According to HSE, Rb6TeSe5 [P31m] (remark: doubtful: the cell and its end members may not have kept one structure) has an energy of mixing ΔE_mix (reference states: RbSe and RbTe, both in space group P-62m) of 5.186 meV/atom.